First-principles data

Ga interstitial at the a-SiO₂/a-InGaZnO₄ interface, structural model 2, distance to interface 2 = 2.3 Å, in a-SiO₂, CN(O) = 5 at q = +3, CN(O) = 1 at q = +1 by r2SCAN (remark: one site in one model; shallow levels aren't counted; its depth differs with its charge) → equilibrium charge state over the entire bandgap of amorphous InGaZnO₄ 3 e